First-principles data

Task: estimate the r²SCAN ΔSCF on r²SCAN+rVV10 geometries result for a surface Hf atom (bonded to 6 O, and to O of the adsorbate; 1.8 Å below the adsorbate-free surface's top heavy atom; one of 2 alike) beside reacted CF3COOH (split into C2F3O2 (on Hf) and H (on O)) on hydroxylated m-HfO2(-111) with terminal and bridging OH coverages of 2.3 and 2.3 nm⁻² (coverage 0.76 per nm²) (remark: its lab check passed, but had no case like this; other products may be lower; less sure for a transition metal in a compound).
Answer: hafnium 4f7/2 core-electron binding energy shift (ΔCEBE) from the same level in the substrate 0.16 eV, initial-state contribution to the Hf 4f7/2 core-level shift relative to the substrate peak 0.08 eV and Hf 4f7/2 core-level shift from the substrate line (final-state part only) 0.08 eV

Task: estimate the PBEsol ΔSCF on r²SCAN+rVV10 geometries result for a Hf atom (in Cl3Hf; bonded to 3 Cl, and to Si of the surface) of the adsorbed product of the step Si-H* + HfCl4 → Si-HfCl3* + HCl on hydrogen-terminated silicon (110) with one hydrogen atom on each outermost silicon atom (coverage 0.80 per nm²) (remark: not checked against measurements; the product may have lower forms; less sure, as electrons probably drifted into a level that the hole pulls down; less sure for a transition metal in a compound).
Answer: XPS chemical shift of Hf 4f7/2 vs. Hf bonded to 4 Cl in HfCl4(g) -2.51 eV

Task: estimate the r²SCAN ΔSCF on r²SCAN+rVV10 geometries result for a Hf atom (in Cl3H2HfO3Sn; bonded to 2 O and 3 Cl) of the adsorbed product of the step Sn-O-H* + HfCl4 → Sn-O-HfCl3* + HCl (earlier: SnCl4 binds at O-H and loses Cl as HCl, then H2O replaces the grafted group's Cl with OH, releasing HCl (three times)) on (101) face of alpha-cristobalite SiO2 carrying 4.9 hydroxyls per square nanometre as single silanols (coverage 0.61 per nm²) (remark: not checked against measurements; the product may have lower forms; less sure for a transition metal in a compound).
Answer: XPS chemical shift of Hf 4f7/2 vs. Hf bonded to 4 Cl in HfCl4(g) -1.17 eV, initial-state contribution to the Hf 4f7/2 core-level shift relative to Hf bonded to 4 Cl in gas-phase HfCl4 -0.56 eV and Hf 4f7/2 BE shift due to final-state effects, referenced to Hf with 4 bonded Cl neighbors in HfCl4 vapor -0.61 eV

Task: estimate the PBEsol ΔSCF on r²SCAN+rVV10 geometries result for a Hf atom (in C11H22HfN3; bonded to 3 N and C, and to Ru and Al of the surface) of reacted HfCp(NMe2)3 (split into C11H22HfN3 (on Al and Ru) and H (on Ru)) on bare, unpassivated (110) RuAl (coverage 1.00 per nm²) (remark: not checked against measurements; other products may be lower; less sure for a transition metal in a compound).
Answer: core-level Hf 4f7/2 binding-energy shift (relative to Hf bonded to 3 N and 5 C in gaseous HfCp(NMe2)3, after adding the adsorbate-free surface's work function) -0.39 eV

Q: What does r²SCAN ΔSCF on r²SCAN+rVV10 geometries give for a Hf atom (in Cl3Hf; bonded to 3 Cl, and to 3 O of the surface) of the adsorbed product of the step O-H* + HfCl4 → O-HfCl3* + HCl on GaN(0001) with 0.75 ML OH and 0.25 ML H2O together capping every top Ga atom (coverage 0.95 per nm²) (remark: not checked against measurements; the slab has an unscreened polarization field; the surface is metastable, as it has a lower form; the product may have lower forms; less sure for a transition metal in a compound)?
A: The XPS chemical shift of Hf 4f7/2 vs. Hf bonded to 4 Cl in HfCl4(g) is -2.23 eV, the initial-state contribution to the Hf 4f7/2 core-level shift relative to Hf bonded to 4 Cl in gas-phase HfCl4 is -1.12 eV and the Hf 4f7/2 BE shift due to final-state effects, referenced to Hf with 4 bonded Cl neighbors in HfCl4 vapor is -1.11 eV.

Task: estimate the PBEsol ΔSCF on r²SCAN+rVV10 geometries result for a Hf atom (bonded to 4 Cl, and to O of the surface) of intact adsorbed HfCl4 on OH/NH-terminated β-Si3N4(0001) with 6.0 OH nm⁻² and 6.0 NH nm⁻² (coverage 0.67 per nm²) (remark: not checked against measurements; the surface is metastable, as it has a lower form; a bond of the surface opens; less sure for a transition metal in a compound).
Answer: XPS chemical shift of Hf 4f7/2 vs. Hf bonded to 4 Cl in HfCl4(g) -1.40 eV

Task: estimate the r²SCAN ΔSCF on r²SCAN+rVV10 geometries result for a Hf atom (bonded to 3 N and 2 C, and to 2 Si of the surface) of intact adsorbed HfCp(NMe2)3 on clean C54 TiSi2(001) surface (coverage 0.64 per nm²) (remark: not checked against measurements; the thin slab distorts; the surface is metastable, as it has a lower form; partly dissociated, with a bond stretched by over 18%; less sure for a transition metal in a compound).
Answer: core-level Hf 4f7/2 binding-energy shift (relative to Hf bonded to 3 N and 5 C in gaseous HfCp(NMe2)3, after adding the adsorbate-free surface's work function) -1.09 eV, initial-state part of the Hf 4f7/2 shift (relative to Hf bonded to 3 N and 5 C in gaseous HfCp(NMe2)3, after adding the adsorbate-free surface's work function) 1.55 eV and final-state (screening) part of the Hf 4f7/2 shift (relative to Hf bonded to 3 N and 5 C in gaseous HfCp(NMe2)3, after adding the adsorbate-free surface's work function) -2.64 eV

Q: What does RPBE ΔSCF on r²SCAN+rVV10 geometries give for a Hf atom (bonded to 4 Cl, and to 4 Cu of the surface) of intact adsorbed HfCl4 on bare Cu(111) slab (coverage 1.14 per nm²) (remark: not checked against measurements; less sure for a transition metal in a compound)?
A: The Hf 4f7/2 binding energy shift relative to Hf bonded to 4 Cl in gas-phase HfCl4, with the work function of the adsorbate-free surface added is -3.46 eV.